DFT results

With rev-vdW-DF2, we obtain for the reaction H2O* + O* → 2 OH* on Rh(111) precovered with 11.9 O per nm² (1.01 nm² cell) (remark: the layer rearranges into a higher form than its reference, and a lower one may exist) a d$_{TS}$(O-H), breaking bond of 1.22 Å, a length of the forming H-O bond in the transition state of 1.21 Å, a ν‡ (magnitude of the imaginary frequency, fixed slab) of 803 cm^-1, a transition-state net Bader charge of the adsorbate of -0.66 e and a ZPE(TS) − ZPE(reactant state) of -0.11 eV.